DFT results

## bare NiAl(110), surface Al atom (bonded to 6 Ni and 2 Al, and to N of the adsorbate; 0.2 Å above the adsorbate-free surface's top heavy atom) beside intact adsorbed N2H4, coverage 1.08 per nm²
r2SCAN ΔSCF on r2SCAN+rVV10 geometries results
remark: its lab check passed, but had no case like this; its calibration, in a metal, may not carry over
EB(Al 2p3/2) (EF = 0, calibrated to one experimental line): 72.67 eV

## pristine (0001) facet of α-phase Al2O3, surface Al atom (bonded to 3 O, and to O of the adsorbate; 0.5 Å above the adsorbate-free surface's top heavy atom) beside reacted acetylacetone (enol) (split into C5H7O2 (on Al) and H (on O)), coverage 0.73 × 10¹⁴ cm⁻²
HSE06 ΔSCF on r2SCAN+rVV10 geometries results
remark: its calibration, in a metal, may not carry over; other products may be lower
BE(Al 2p3/2) relative to E_vac of the surface prior to adsorption (single-line experimental calibration): 79.12 eV

## pristine Mo(110), Al atom (bonded to 4 Mo of the surface) of the adsorbed product of the step AlMe* → Al* + Me* (earlier: AlMe3 monomer dissociates at its bond to Me, then the fragment gives Me to the face), coverage 0.89 × 10¹⁴ cm⁻²
RPBE ΔSCF on r2SCAN+rVV10 geometries results
remark: its lab check passed, but had no case like this; its calibration, in a metal, may not carry over; the product may have lower forms
EB(Al 2p3/2) (EF = 0, calibrated to one experimental line): 71.84 eV

## α-cristobalite SiO2(101) with 4.9 single silanols per nm², Al atom (in C4H9AlO; bonded to O and C, and to 2 O of the surface) of the adsorbed product of the step O-AlMe(OiPr)* + H → O-Al(OiPr)(CH2)* + H2 (earlier: AlMe2(OiPr) monomer binds at O-H and loses Me as CH4), coverage 0.61 per nm²
HSE06 ΔSCF on r2SCAN+rVV10 geometries results
remark: its lab check passed, but had no case like this; its calibration, in a metal, may not carry over; the product may have lower forms
BE(Al 2p3/2) relative to E_vac of the surface prior to adsorption (single-line experimental calibration): 79.57 eV

## clean (110) surface of RuAl, surface Al atom (bonded to 6 Ru and 3 Al, and to N, C and Co of the adsorbate; 0.2 Å below the adsorbate-free surface's top heavy atom) beside intact adsorbed Co(CO)3(NO), coverage 1.00 × 10¹⁴ cm⁻²
r2SCAN ΔSCF on r2SCAN+rVV10 geometries results
remark: its lab check passed, but had no case like this; its calibration, in a metal, may not carry over; at best metastable, as a reacted form is lower
EB(Al 2p3/2) (EF = 0, calibrated to one experimental line): 72.41 eV

## pristine Al(111), surface Al atom (bonded to 9 Al, and to Ga of the adsorbate; 0.1 Å above the adsorbate-free surface's top heavy atom; one of 2 alike) beside reacted GaMe3 (split into C2H6Ga (on Al) and CH3 (on Al)), coverage 0.91 × 10¹⁴ cm⁻²
r2SCAN ΔSCF on r2SCAN+rVV10 geometries results
remark: its lab check passed, but had no case like this; other products may be lower
EB(Al 2p3/2) (EF = 0, calibrated to one experimental line): 72.49 eV
Al 2p3/2 CLS relative to the substrate component: -0.16 eV
Al 2p3/2 initial-state shift vs. the substrate line: -0.12 eV
screening component of the substrate-referenced aluminum 2p3/2 binding-energy shift: -0.04 eV

## (10-10) surface of AlN with one NH2 group bound to each outermost aluminum atom and one hydrogen atom to each outermost nitrogen atom, Al atom (in AlCl2; bonded to 2 Cl, and to 2 N of the surface) of the adsorbed product of the step N-H* + AlCl3 → N-AlCl2* + HCl, coverage 1.08 × 10¹⁴ cm⁻²
HSE06 ΔSCF on r2SCAN+rVV10 geometries results
remark: its lab check passed, but had no case like this; its calibration, in a metal, may not carry over; the product may have lower forms
BE(Al 2p3/2) relative to E_vac of the surface prior to adsorption (single-line experimental calibration): 78.82 eV

## Ru(0001), with a full layer of H in fcc hollows, Al atom (bonded to 3 Cl, and to Ru of the surface) of intact adsorbed AlCl3, coverage 0.99 per nm²
r2SCAN ΔSCF on r2SCAN+rVV10 geometries results
remark: its lab check passed, but had no case like this; its calibration, in a metal, may not carry over
EB(Al 2p3/2) (EF = 0, calibrated to one experimental line): 73.67 eV